DFT results

HSE06@PBE gives a (11-20) slab of ordered Cs0.5Rb0.5I (R-3m) (8.1 Å thick) an EA of 1.6 eV.

AM05 predicts that B2SbAs (P-4m2) has a cell volume per atom of 16 Å3/atom.

PBE+D3(BJ) predicts that a freestanding sheet of Sn2GeSe6 (C2/m) (2 layers thick) has a valence band maximum below the vacuum level of 5.8 eV.

GGA-PBEsol predicts that Ba2TiNbO6 (P4/mmm) has an elastic constant C33 of 337.9 GPa, an elastic constant C44 of 102.8 GPa, a ν_H of 0.252, a polycrystalline longitudinal sound velocity of 7.046 km/s, a polycrystalline transverse sound velocity of 4.058 km/s and a θ_D from elastic constants of 570.0 K.